Simulation summary

r2SCAN+rVV10 run on nitrogen-doped polar orthorhombic ZrO2 (space group Pca2_1), N on 3.12% of anion sites, compensating V_O on 1.56% of O sites, (001) film, +2% biaxial strain, Zr32O61N2 supercell, uniform polarization reversal via the tetragonal phase (remark: the tetragonal structure is distorted) finished: V/N_cation at the transition state = 35.23 Å³, calculated band gap E_g (at the transition state) = 3.6 eV
ωB97X-D3(BJ) run on product complex of the gas-phase abstraction TaH3Cp2 + F → TaH2Cp2 + HF, 2S+1 = 2 finished: Ta–H distance (bond broken in the reaction) = 2.68 Å, Mayer bond order (MBO) of the Ta–H bond cleaved during the reaction = 0.08, r_F–H (bond formed during the reaction) = 0.96 Å, fluorine-hydrogen bond order from Mayer analysis for the bond that the reaction forms = 0.85
r2SCAN run on OsAl (space group Pm-3m), W_Os finished: Bader charge on W = -0.22 e, μ(W) = 0 μB, relaxation volume = 4.4 Å³, shortest tungsten-osmium distance = 2.58 Å, shortest tungsten-aluminum distance = 2.67 Å
harmonic transition-state theory on rev-vdW-DF2 run on reaction Ir(MeCp)(cod)* → Ir(cyclo[C(CH2)CHCHCHCH])(cod)* + H* on Ir(111) precovered with 7.4 O per nm², 1.61 nm² cell, cod: 1,5-cyclooctadiene (remark: this method missed its lab check on clean surfaces' barriers; any barrier to entering the layer is left out; may be too fast, as any rise to the separated fragments isn't counted) finished: log10 of the reactive uptake coefficient at 300 °C, excluding site blocking by the layer = -3.1
optB88-vdW//rev-vdW-DF2 run on the reaction Co(Me-amd)2(g) + SiHCl3(g) → CoSi(s) + 2 CH3NCNCH3(g) + C2H4(g) + 3 HCl(g), Me-amd: N,N'-dimethylacetamidinate (remark: this method missed its lab check, putting depositions too far uphill) finished: reaction free energy at 300 °C with each gas at 1 bar = 0.03 eV
HSE06 run on 3C-silicon carbide, Mg_Si, 3C polytype, charge -1, spin 1/2, about C3v symmetry, nucleus: Si with 4 C at 1.86 to 1.89 Å, 1.86 Å from the atom with the most spin, mean of 3 alike finished: spin density integrated over the atom's Voronoi cell = 0.003 electrons, site-projected net spin of s character (PAW sphere) = -0.003 electrons, atomic p spin population ρ_p (PAW sphere) = -0.007 electrons, d contribution to the site's PAW-sphere spin magnetisation = 0.009 electrons
PBEsol run on amorphous InGaZnO4 with a surface OH density of 6.9 nm⁻², band of the bend of OH bonded to Ga (mixed with the bend of OH bonded to two Zn; the higher in wavenumber of 2 such; one mode per cell) at the reacting site after the step O-H* + AlMe3 → O-AlMe2* + CH4, cell covering 1.2 square nanometres (remark: not checked against measurements; one small patch, and a learned potential made the glass; the product may have lower forms) finished: absolute IR intensity A per cell (E-field perpendicular to the surface) = 1.8 km/mol
HSE06 ΔSCF on r2SCAN geometries run on beta-Ga2O3 (space group C2/m), Ni on Ga's site, charge +1, on the Ga site with 6 O at 1.94 to 2.07 Å, atom: O with 2 Ga at 1.88 to 1.99 Å and 1 Ni at 1.89 Å, 1.9 Å from the defect (remark: such values missed their lab check) finished: O 1s binding energy shift with respect to the corresponding site in the pristine bulk = 0.53 eV, O 1s binding energy minus its site-averaged value in the defect-free lattice = 0.30 eV
rev-vdW-DF2 run on C adatoms on Al/Cu-terminated η2-CuAl(001), axes b < c < a, 1.23 nm² of surface per periodic cell finished: work function of the adsorbate-covered surface at 0.8 per nm² = 4.25 eV, Bader net charge per adsorbed species (mean) at 0.8/nm² = -2.18 e
PBEsol run on (Bi, Li) co-doped SrZrO3 perovskite (1 Bi and 1 Li on Sr sites per 8 f.u.), most stable of the arrangements considered, mechanically free, symmetry Pm (remark: not checked against measurements) finished: lowest optical phonon frequency at q = 0 (40-atom cell, no non-analytic correction) = 57 1/cm, highest optic-mode wavenumber at the Brillouin-zone centre (cell of 40 atoms, LO–TO splitting omitted) = 771 1/cm
ωB97M-V//r2SCAN+rVV10 run on clean GaAs(110), reaction PH3(g) → PH2* + H* (dissociative adsorption; PH2 goes to the In atom and H to the As atom) at two bonded surface atoms (bare In and bare As), 1.35 nm² cell (remark: r2SCAN+rVV10 missed its lab check on barriers; the adsorbed state is at another site) finished: activation energy with respect to the adsorbed reactant = 1.80 eV
RPBE//r2SCAN+rVV10 run on TiN(111), Ti-terminated, no adsorbates, etch step CH3F(g) → CH3 (on 3 Ti) + F (on 3 Ti) (CH3F breaking its C-F bond), simulation cell with a 0.93 nm² cross-section parallel to the surface (remark: not checked against measurements; its electronic state is in doubt; r2SCAN+rVV10's magnetism here may be an artefact) finished: binding energy of the reactant on the surface before reaction (negative if bound) = -0.02 eV, ΔE from the separated reactants to the product = -3.62 eV